Calculated properties

compound  symmetry  case  method  remark  result
Mg2Pb2SnS5  R3m  -  PET-OMat-S (machine-learned potential)  -  compression modulus 59 GPa
Pt2SSe3  Cm  sheet, 2 layers  rVV10  doubtful  valence band maximum below the vacuum level 5.52 eV
ZrTi2Se6  -  two-dimensional crystal  HISS  doubtful  computed largest energy gap near the Fermi level 0.984 eV; computed energy gap between occupied and unoccupied states 0.984 eV
Heusler MnCo2Si  Fm-3m  W substituting for Mn, 1 in 8  SCAN+rVV10  doubtful: it includes the strain energy of another functional's geometry  ΔE_sub 1.27 eV
RuAuZn2  P4/mmm  neutral Au vacancy, 32-atom cell  HSE12s  -  density of states within about 0.4 eV of the Fermi energy 0.308 states/eV per atom
Hg2Zn2OF6  Fd-3m, no. 227  neutral O monovacancy, 44-atom cell  r2SCAN  -  mean radial shift ⟨Δr⟩ of the defect's first neighbours (negative if inward) -0.196 angstrom; largest atomic shift in the host crystal 1.268 angstrom
RhPd  -  (11-20)-cut slab, about 10 Å thick, with Pt for the outermost Pd  PBEsol  -  mean NN distance 2.603 angstrom; geometric thickness (center to center of the outermost atoms) 7.998 angstrom; distance from a substituted site to the nearest host atom in the film 2.600 angstrom
BaZnIn6  P4/mmm  neutral In vacancy (next to 3 In and 2 Zn), 32-atom cell  HSE06  -  density of states within about 0.4 eV of the Fermi energy 0.278 states/eV per atom
AlB2  P6/mmm, no. 191  -  LAK  -  density of states within about 0.4 eV of the Fermi energy 0.115 states/eV per atom
NaPoSe2  I4_1/amd, no. 141  (1 0 1)-oriented surface, 10.7 Å film  r2SCAN+D3(BJ)+SOC  -  density of states within about 0.2 eV of the Fermi energy 0.201 states/eV per atom
NiAs-type ScTe  -  substitutional Mn impurity at the Sc site, 1 in 18  PBEsol  doubtful  ΔE_sub 2.29 eV
ZrRh8Sb2  Immm, no. 71  (0 0 1)-oriented surface, 6.1 Å film  SG4  -  WF 4.66 eV